{"compound": "cubic AuAl2", "space_group": "Fm-3m, cubic", "system": "K in solid solution, chemical potentials bounded by the elemental phases or spontaneous vacancy formation, competing compounds not considered", "method": "optB86b-vdW on r2SCAN geometries", "remark": "the same calculation in r2SCAN missed its lab check; may not be converged with the cell's size; this route is in doubt", "Au-rich equilibrium activation enthalpy of diffusion via V_Al, with its most stable site as the zero of energy [eV]": 0.87, "activation energy for Al-vacancy-mediated diffusion at equilibrium under Al-rich conditions, referenced to the most stable site [eV]": 1.53}